Calculated properties

According to DFT (LDA), Hf1 S6 Sn1 Zr1 (P312) (on the lattice of HfZrSnSe6) has a calculated minimum direct energy gap of 0.647 eV.
According to DFT (LDA), F6 Ga1 Y1 (Fm-3m) has a calculated Eg of 6.70 eV.